PBEsol on HSE06 geometries run on bixbyite In2O3 (Ia-3), Hf on In's site next to interstitial F, charge +1, spin 1/2, on the In site with 6 O at a mean 2.19 Å, about C1 symmetry, nucleus: O with 1 Hf at 2.15 Å and 3 In at 2.19 to 2.22 Å, 2.58 Å from the atom with the most spin (remark: a lower, rearranged state exists) finished: ¹⁷O isotropic hyperfine coupling constant = -3.34 MHz, anisotropic part b of the ¹⁷O hyperfine interaction (A∥ = a_iso + 2b) = -10.2 MHz, ¹⁷O quadrupolar coupling constant C_Q = -0.98 MHz, ∫(ρ↑ − ρ↓) dV over the atom's Voronoi cell = 0.061 electrons
r²SCAN on HSE06 geometries run on monoclinic ZrO2 (No. 14), O vacancy defect paired with Zr-site Sc, charge +2, spin 1/2, on the O site with 3 Zr at a mean 2.09 Å, about C1 symmetry, nucleus: O with 3 Zr at 2.05 to 2.22 Å, 2.59 Å from the atom with the most spin (remark: in a test radical the isotropic part was over 25% off the all-electron value) finished: ¹⁷O isotropic hyperfine coupling constant = -21.6 MHz, anisotropic part b of the ¹⁷O hyperfine interaction (A∥ = a_iso + 2b) = -17.3 MHz
DD-PBE0 on HSE06 geometries run on α-Al2O3 (R-3c), Cr on Al's site, charge -1, spin 2, about C1 symmetry, nucleus: O with 3 Al at 1.79 to 1.91 Å and 1 Cr at 2.04 Å, 2.04 Å from the atom with the most spin finished: ¹⁷O isotropic hyperfine coupling constant = -7.84 MHz, anisotropic part b of the ¹⁷O hyperfine interaction (A∥ = a_iso + 2b) = -0.96 MHz, ¹⁷O quadrupolar coupling constant C_Q = 2.39 MHz, ∫(ρ↑ − ρ↓) dV over the atom's Voronoi cell = 0.069 electrons
DD-PBE0 on HSE06 geometries run on monoclinic HfO2 (P21/c), S on O's site next to a vacancy of Hf, charge -1, spin 1/2, on the O site with 3 Hf at a mean 2.08 Å, about C1 symmetry, nucleus: O with 2 Hf at 1.96 to 1.98 Å, 2.37 Å from the atom with the most spin (remark: this charge is never the stable one) finished: ¹⁷O isotropic hyperfine coupling constant = -75.6 MHz, anisotropic part b of the ¹⁷O hyperfine interaction (A∥ = a_iso + 2b) = -30.0 MHz, ¹⁷O quadrupolar coupling constant C_Q = -1.93 MHz, ∫(ρ↑ − ρ↓) dV over the atom's Voronoi cell = 0.184 electrons
r²SCAN on HSE06 geometries run on HfSiO4 (I41/amd), Co on Hf's site, charge -2, spin 3/2, about Cs symmetry, nucleus: O with 1 Si at 1.61 Å, 1 Hf at 2.16 Å and 1 Co at 2.19 Å, 2.19 Å from the atom with the most spin (remark: in a test radical the isotropic part was over 25% off the all-electron value) finished: ¹⁷O isotropic hyperfine coupling constant = -12.7 MHz, anisotropic part b of the ¹⁷O hyperfine interaction (A∥ = a_iso + 2b) = -1.82 MHz
DD-PBE0 on HSE06 geometries run on beta-Ga2O3 (No. 12), Ga-site Fe paired with O-site F, charge +1, spin 5/2, on the O site with 3 Ga at a mean 1.91 Å and the Ga site with 6 O at a mean 2.00 Å, about C1 symmetry, nucleus: O with 2 Ga at 1.84 to 1.96 Å and 1 Fe at 1.93 Å, 1.93 Å from the atom with the most spin finished: ¹⁷O isotropic hyperfine coupling constant = -13.8 MHz, anisotropic part b of the ¹⁷O hyperfine interaction (A∥ = a_iso + 2b) = -2.55 MHz, ¹⁷O quadrupolar coupling constant C_Q = 4.48 MHz, ∫(ρ↑ − ρ↓) dV over the atom's Voronoi cell = 0.146 electrons
r²SCAN on HSE06 geometries run on alpha-quartz SiO2 (No. 154), O-site S paired with O-site N, charge 0, spin 1/2, about C1 symmetry, nucleus: O with 2 Si at 1.61 to 1.62 Å, 3.12 Å from the atom with the most spin (remark: in a test radical the isotropic part was over 25% off the all-electron value) finished: ¹⁷O isotropic hyperfine coupling constant = -3.49 MHz, anisotropic part b of the ¹⁷O hyperfine interaction (A∥ = a_iso + 2b) = -1.28 MHz
DD-PBE0 on HSE06 geometries run on ordered Hf0.5Zr0.5O2 (No. 7), O vacancy defect paired with Hf-site Ta, polar orthorhombic phase, Hf and Zr in alternate (001) planes, charge -2, spin 1/2, on the O site with 1 Hf and 2 Zr at a mean 2.11 Å, about C1 symmetry, nucleus: O with 1 Hf at 2.05 Å, 1 Ta at 2.12 Å and 1 Zr at 2.15 Å, 2.12 Å from the atom with the most spin finished: ¹⁷O isotropic hyperfine coupling constant = -5.00 MHz, anisotropic part b of the ¹⁷O hyperfine interaction (A∥ = a_iso + 2b) = -4.55 MHz, ∫(ρ↑ − ρ↓) dV over the atom's Voronoi cell = 0.045 electrons
PBEsol on HSE06 geometries run on rutile (TiO2), Ti-site Ru, charge +3, spin 1/2, about Cs symmetry, nucleus: O with 1 Ru at 1.74 Å and 2 Ti at 2.19 to 2.20 Å, 1.74 Å from the atom with the most spin finished: ¹⁷O isotropic hyperfine coupling constant = 0.23 MHz, anisotropic part b of the ¹⁷O hyperfine interaction (A∥ = a_iso + 2b) = -0.67 MHz, ¹⁷O quadrupolar coupling constant C_Q = -2.44 MHz, ∫(ρ↑ − ρ↓) dV over the atom's Voronoi cell = -0.014 electrons
r²SCAN on HSE06 geometries run on MgO, Mg-site Ti paired with Mg-site Sc, charge 0, spin 3/2, about C2v symmetry, nucleus: O with 5 Mg at 2.09 to 2.14 Å and 1 Sc at 2.13 Å, 3.55 Å from the atom with the most spin, mean of 2 alike (remark: in a test radical the isotropic part was over 25% off the all-electron value) finished: ¹⁷O isotropic hyperfine coupling constant = -1.26 MHz, anisotropic part b of the ¹⁷O hyperfine interaction (A∥ = a_iso + 2b) = -0.69 MHz